Computed values

| Compound | Space group | System | Theory | Result |
|---|---|---|---|---|
| rhombohedral Na8Pd3As | #166 | NM calculation | r2SCAN | formation energy -0.20 eV/atom |
| cubic Be4O(SO4)3 | #219 | - | r2SCAN, of the electrons alone, at long wavelengths | refractive index anisotropy (Δn) 0.000; refractive index 1.416 |